Compound & System & Functional & Remark & Segregation energy at the most stable site, relative to a substitutional site in bulk Cu (negative = favorable segregation) [eV] \\
\hline
Zr at the Σ13 (431) symmetric tilt grain boundary about [1̄11] in fcc Cu & one solute per 0.98 nm² of boundary area & RPBE & the same calculation in r2SCAN missed its lab check & -1.12 \\